Computed values

UOSeBr (space group #160) was studied in r²SCAN+rVV10, where its nearest-neighbour U–O distance equals 2.21 Å, its nearest-neighbour U–Se distance equals 2.86 Å and its nearest-neighbour O–Br distance equals 2.97 Å.
Within r2SCAN, CaLa2ZrO6 (space group #146) is found to have a nearest-neighbour Zr–O distance of 2.07 Å, a nearest-neighbour Ca–O distance of 2.29 Å and a nearest-neighbour La–O distance of 2.35 Å.
Within r2SCAN, CaNi2Si3 (space group C2/m) is found to have a nearest-neighbour Ni–Si distance of 2.25 Å, a smallest silicon–silicon separation d_min of 2.36 Å, a nearest-neighbour Ca–Si distance of 2.92 Å and a nearest-neighbour Ca–Ni distance of 2.97 Å.
ordered Ba0.5Sr0.5Zn2 (space group #71) was studied in r2SCAN, where its smallest zinc–zinc separation d_min equals 2.60 Å, its nearest-neighbour Ba–Zn distance equals 3.41 Å and its nearest-neighbour Sr–Zn distance equals 3.42 Å.
SrCa3U2N6 (space group C2/m) was studied in r2SCAN, where its nearest-neighbour U–N distance equals 2.10 Å, its nearest-neighbour Ca–N distance equals 2.38 Å and its nearest-neighbour Sr–N distance equals 2.58 Å.
UAu2Sn (space group #139) was studied in r2SCAN, where its nearest-neighbour Au–Sn distance equals 3.07 Å and its nearest-neighbour U–Au distance equals 3.07 Å.
Ba4Zn3Ge5 (space group #187) was studied in r2SCAN, where its smallest germanium–germanium separation d_min equals 2.56 Å, its nearest-neighbour Zn–Ge distance equals 2.56 Å, its nearest-neighbour Ba–Ge distance equals 3.52 Å and its nearest-neighbour Ba–Zn distance equals 3.52 Å.
BaMgRuGa2 (space group #123) was studied in r2SCAN, where its nearest-neighbour Ru–Ga distance equals 2.43 Å, its nearest-neighbour Mg–Ru distance equals 2.51 Å and its nearest-neighbour Ba–Mg distance equals 3.44 Å.
RbLuP2O7 (space group P21/c) was studied in r2SCAN, where its nearest-neighbour P–O distance equals 1.50 Å, its nearest-neighbour Lu–O distance equals 2.15 Å and its nearest-neighbour Rb–O distance equals 2.94 Å.
BaYbCdSb2 (space group #36) was studied in r²SCAN+rVV10, where its nearest-neighbour Cd–Sb distance equals 2.84 Å, its nearest-neighbour Yb–Sb distance equals 3.12 Å and its nearest-neighbour Ba–Sb distance equals 3.49 Å.
SrLaCuSeS2 (space group Cmcm) was studied in r²SCAN+rVV10, where its nearest-neighbour Cu–S distance equals 2.32 Å, its nearest-neighbour Cu–Se distance equals 2.52 Å, its nearest-neighbour La–S distance equals 2.87 Å and its nearest-neighbour Sr–S distance equals 3.06 Å.
Within r2SCAN, Ta9O21(PO4) (space group #82) is found to have a nearest-neighbour P–O distance of 1.54 Å and a nearest-neighbour Ta–O distance of 1.81 Å.
Y6Mg23Si (space group #225) was studied in r2SCAN, where its nearest-neighbour Y–Si distance equals 2.85 Å and its smallest magnesium–magnesium separation d_min equals 2.92 Å.
Li2CeSe3 (space group C2/m) was studied in r2SCAN, where its nearest-neighbour Li–Se distance equals 2.80 Å and its nearest-neighbour Ce–Se distance equals 2.84 Å.
Within r2SCAN, FeCoRuSi (space group #216) is found to have a nearest-neighbour Co–Si distance of 2.49 Å, a nearest-neighbour Fe–Co distance of 2.49 Å and a nearest-neighbour Fe–Ru distance of 2.49 Å.
Sr2Mg3Si4 (space group #12) was studied in r2SCAN, where its smallest silicon–silicon separation d_min equals 2.40 Å, its nearest-neighbour Mg–Si distance equals 2.69 Å and its nearest-neighbour Sr–Si distance equals 3.25 Å.
SmCo2Ge2 (space group #139) was studied in r2SCAN, where its nearest-neighbour Co–Ge distance equals 2.34 Å and its nearest-neighbour Sm–Ge distance equals 3.15 Å.
Within r2SCAN, Ga2Sn (space group #139) is found to have a smallest gallium–gallium separation d_min of 2.85 Å and a nearest-neighbour Ga–Sn distance of 3.15 Å.
Within r2SCAN, Na6InCl8 (space group #225) is found to have a nearest-neighbour In–Cl distance of 2.76 Å and a nearest-neighbour Na–Cl distance of 2.82 Å.
Within r2SCAN, Ca5Mg2In (space group #55) is found to have a nearest-neighbour Ca–In distance of 3.22 Å and a nearest-neighbour Ca–Mg distance of 3.45 Å.
Within r2SCAN, Ba2Au3Al4Sn (space group #115) is found to have a nearest-neighbour Au–Al distance of 2.62 Å, a nearest-neighbour Al–Sn distance of 2.78 Å and a nearest-neighbour Ba–Al distance of 3.50 Å.
CeCmV2O8 (space group #119) was studied in r²SCAN+U, where its nearest-neighbour V–O distance equals 1.71 Å, its dNN(Cm–O) equals 2.40 Å and its nearest-neighbour Ce–O distance equals 2.42 Å.
Ti4FeCu (space group P4/mmm) was studied in r2SCAN, where its nearest-neighbour Ti–Fe distance equals 2.55 Å and its nearest-neighbour Ti–Cu distance equals 2.70 Å.
Within r2SCAN, Hf10Sn7 (space group #162) is found to have a nearest-neighbour Hf–Sn distance of 2.79 Å and a smallest hafnium–hafnium separation d_min of 2.93 Å.
Within r2SCAN, Ti2VAl (space group #225) is found to have a nearest-neighbour Ti–Al distance of 2.75 Å and a nearest-neighbour Ti–V distance of 2.75 Å.
Sr3Pd4P4 (space group #47) was studied in r2SCAN, where its smallest phosphorus–phosphorus separation d_min equals 2.29 Å, its nearest-neighbour Pd–P distance equals 2.40 Å, its nearest-neighbour Sr–Pd distance equals 3.16 Å and its nearest-neighbour Sr–P distance equals 3.19 Å.
Within r2SCAN, ZrRhAu2 (space group #139) is found to have a smallest gold–gold separation d_min of 2.76 Å and a nearest-neighbour Zr–Rh distance of 2.76 Å.
Er2MgS4 (space group #227) was studied in r2SCAN, where its nearest-neighbour Mg–S distance equals 2.49 Å and its nearest-neighbour Er–S distance equals 2.71 Å.
Within r2SCAN, ordered Mg0.2Zn0.8Pd (space group #123) is found to have a nearest-neighbour Pd–Zn distance of 2.62 Å and a nearest-neighbour Mg–Pd distance of 2.76 Å.
Within r2SCAN, Lu4(Te4O10)(SO4)4 (space group P-1) is found to have a nearest-neighbour S–O distance of 1.47 Å, a nearest-neighbour Te–O distance of 1.81 Å and a nearest-neighbour Lu–O distance of 2.08 Å.
ordered Ba0.8Sr0.2Mg (space group #123) was studied in r2SCAN, where its nearest-neighbour Sr–Mg distance equals 3.63 Å and its nearest-neighbour Ba–Mg distance equals 3.78 Å.
LiNpZrSe4 (space group Imma) was studied in r²SCAN+rVV10, where its nearest-neighbour Li–Se distance equals 2.54 Å, its nearest-neighbour Zr–Se distance equals 2.68 Å and its nearest-neighbour Np–Se distance equals 2.89 Å.